Calculated properties

We ran the study of a defect in HSE06 (with r²SCAN's lattice and size correction) on As replacing Hf (AsHf) in scandium indium hafnium oxide (ScInHfO5) [Pnma] and found that its As's donor level below the conduction-band bottom, by HSE06 is 0.26 eV, its defect's acceptor level by HSE06, above the valence-band top is 3.75 eV and its defect's deepest level by HSE06, from the nearer band edge is 0.26 eV.